First-principles data

r²SCAN+D3(BJ) run on As4SO3 (P1) (remark: doubtful: the cell and its end members may not have kept one structure) finished: mixing enthalpy with respect to C2/m AsS and C2/m AsO = 33.02 meV atom⁻¹